DFT results

| Compound | Space group | System | Functional | Remark | Result |
|---|---|---|---|---|---|
| cubic molybdenum (Mo) | Im-3m, No. 229 | isolated 3 nm thick (111) slab, 33 atomic layers | PBEsol on rescaled r²SCAN geometries | - | density of states at the Fermi level 0.693 states/(eV atom) |
| loss of one N atom from adsorbed CH3N to the Al/Co-terminated CoAl(110) surface, leaving CH3* and N* | - | - | r²SCAN+rVV10//rev-vdW-DF2 | the same calculation in rev-vdW-DF2 missed its lab check; the energy of spin polarization is rev-vdW-DF2's; the slab's lower magnetic state isn't used | activation barrier from the adsorbed reactant 1.68 eV |
| cyclo[C(C(CH)(CH2))CH(O)CHC(C)CHCH]_ad → cyclo[C(C(C)(CH2))CH(O)CHC(C)CHCH]_ad + H_ad on the (0001) surface of Ru | - | - | rev-vdW-DF2 | not checked against measurements | reaction energy (each species adsorbed separately) -0.26 eV |
| a-InGaZnO4 (cooling rate 270 K/ps) | - | In atom (bonded to 5 O; 2.67 Å from the defect) at an O vacancy holding two H (charge +2; as one H on metal and a hydroxyl; the missing O was bonded to 2 In and 1 Ga; nearest metals Ga at 1.8 Å, In at 2.4 Å, Zn at 2.9 Å, In at 3.0 Å and In at 3.7 Å) | LAK on r²SCAN geometries | such values missed their lab check, which had only other elements; a learned potential made the glass; the sign means little, as η is near 1 | quadrupole coupling C_Q of ¹¹⁵In 162 MHz |
| SiH2F2 adsorbed on Si-terminated IrSi(011) (axes b < a < c) | - | - | optB88-vdW//rev-vdW-DF2 | the same calculation in rev-vdW-DF2 missed its lab check on binding energies; some starts fell apart, so it may be short-lived | harmonic free energy of adsorption at 10 Pa (200 °C) 0.76 eV; harmonic free energy of adsorption at 10 Pa (300 °C) 0.97 eV; harmonic free energy of adsorption at 10 Pa (400 °C) 1.18 eV |
| wurtzite AlN doped with 8.33% In on the cation sites | - | (0001) film at 0% biaxial strain, one quasi-random Al44In4N48 cell | PBEsol | the same calculation in r2SCAN+rVV10 missed its lab check | optical permittivity perpendicular to c 4.76; optical permittivity along c 4.99 |
| O-site N dopant in a-Ga2O3 | - | at an O site originally bonded to Ga at 1.83 Å, Ga at 1.91 Å, Ga at 1.92 Å | DD-PBE0 | a learned potential made the glass; not checked against measurements, and a related check on crystals missed; a single hole may be bound too weakly; one site in one model | effective correlation energy U 0.78 eV |
| ferroelectric LiNbO3 | R3c | interstitial Cr | DD-RSH-CAM | this charge state isn't settled | distance from the Cr atom to its nearest neighbour, O (charge +2) 1.95 Å |
| IrAl(110) slab with one O atom substituted at the Al site 4.4 Å below its Al/Ir-terminated surface | - | O relaxes off the site | RPBE on rescaled rev-vdW-DF2 geometries | the same calculation in rev-vdW-DF2 missed its lab check on pure metals; a whole plane shifted sideways, so it may depend on the slab's size | substitution energy (O taken from gaseous H2O minus H2, Al returned to solid Al) 6.00 eV |
| Al(111) with 3.6 I per nm² on its terrace | - | etch step *AlI2 + *I → AlI3(g) (the Al is an adatom, and takes I from the terrace), 1.10 nm² cell | r²SCAN+rVV10 | - | Al-I distance at the transition state (a bond that the reaction forms) 3.55 Å; Al-I distance at the transition state (a bond that the reaction breaks) 2.68 Å; lower bound on the transition state's imaginary frequency 46 cm-1 |
| In-Ga-Zn oxide (amorphous, 2:1:1 metal atomic ratio) | - | O atom (bonded to 1 In, 1 Ga and 1 Zn; 3.07 Å from the defect) at an O vacancy (charge +2; the missing O was bonded to 2 In, 1 Ga and 1 Zn; nearest metals In at 2.1 Å, Zn at 2.4 Å, Ga at 2.4 Å, In at 2.7 Å and In at 3.5 Å) | HSE06 on r²SCAN geometries | such values missed their lab check; a learned potential made the glass; the structure isn't a minimum in HSE06 | quadrupole coupling C_Q of ¹⁷O 5.41 MHz |
| rutile tin dioxide | - | N replacing O, neutral, 1 unpaired electron, 1e20 defects/cm³ | r²SCAN + T-matrix and Boltzmann transport | this method missed its lab check; leaves out scattering by the defect's spin or reorientation | lattice thermal conductivity at 300 K (perpendicular to c) 39.4 W/(m K); lattice thermal conductivity at 300 K (along c) 58.0 W/(m K) |